Simulation summary

a-SiO₂ with an OH site density of 4.1 sites/nm², reaction O-H* + Ru(cymene)(chd) → O-Ru(cymene)(chd·H)* (Ru(cymene)(chd) = (1,3-cyclohexadiene)(p-cymene)ruthenium) at a full inhibitor layer of bis(dimethylamino)dimethylsilane (bound by SiMe2(NMe2)2 + H* → SiC4H12N* + C2H7N; 2.1 per nm²), 1.45 nm² cell by optB88-vdW//r2SCAN+rVV10 (remark: not checked against measurements; an unconfirmed saddle; one patch of a glass that a learned potential made; the slab has a lower form) → transition-state energy (relative to the separated reactants) 0.56 eV, activation barrier (from the adsorbed state) 1.73 eV, shift of the transition-state energy by the inhibitor (inhibited less uninhibited surface, each at its best site) 1.54 eV